DFT results

CrGa2S4 (chromium gallium sulfide) in P-3m1 was studied in sX-LDA, where its net moment equals 0.57 μB per atom.

A neutral Ge monovacancy (VGe) in Mg4Ag3Ge (magnesium silver germanide) in R-3m (cell size N_atoms = 32) was studied in GGA-PBEsol, where its density of states within about 0.4 eV of the Fermi level equals 0.309 states/eV per atom.

Within LDA, LuScNb2Si2 in P4mm is found to have a density of states within about 0.4 eV of the Fermi level of 0.784 states/eV per atom.

Within MACE-MPA-0+D3(BJ) (machine-learned potential), a neutral N monovacancy (VN) (site 6 of 6) in Al3GaN3P in Cm (32-atom supercell, referenced to the pure elements) is found to have a defect formation energy of 4.93 eV.

Ru substituting for Mg in MgB4 in Pnma (1 in 8) was studied in r²SCAN (remark: doubtful: the moment doesn't fit the electron count, so bands are partly filled on this k-mesh), where its net spin moment of the cell equals 0.889 μB and its largest spin moment on one atom equals 0.619 μB.

Within HSE12, Co at the Fe position (CoFe) in intermetallic Zr3Fe in P4/mmm (1 out of 8) (remark: doubtful: the run may have ended in a false, metastable or unconverged electronic or spin state) is found to have a density of states within about 0.4 eV of the Fermi level of 0.701 states/eV per atom, a spin polarisation near the Fermi level of -5.29 %, a net spin moment of the cell of 11.74 μB and a largest spin moment on one atom of 2.636 μB.

The (100) surface of Au3Ag2In in Pmmn (9.6 Å film) was studied in r2SCAN+SOC (remark: doubtful: it includes the strain energy of another functional's geometry), where its surface energy equals 0.80 J/m².

Ge at the Sb position (GeSb) in Sr4PSbI2 in P2/m (1 out of 4) was studied in HSE, where its calculated widest gap near the Fermi level equals 0.963 eV, its calculated gap between filled and empty levels equals 0.963 eV, its net spin moment of the cell equals 1 μB and its largest spin moment on one atom equals 0.463 μB.

Within HSE, Rb2TeBr4I2 in I4/m is found to have a calculated smallest direct gap of 2.801 eV.

Within r²SCAN, the (110) surface of V3Cr in P4/mmm (4.1 Å film) is found to have a work function of 4.70 eV.

Within rMS-RPBEl, a neutral P vacancy (next to 6 Co and 3 Sc) in ScCoP in P31m (27-atom cell) is found to have a density of states within about 0.4 eV of the Fermi level of 0.294 states/eV per atom, a spin polarisation near the Fermi level of -7.16 %, a net spin moment of the cell of 8.084 μB and a largest spin moment on one atom of 1.206 μB.

A (100) thin film of YPd2Si2 (yttrium palladium silicide) (~8 Å thick, outermost Pd replaced by Au) was studied in HSE (remark: doubtful), where its density of states within about 0.2 eV of the Fermi level equals 0.374 states/eV per atom.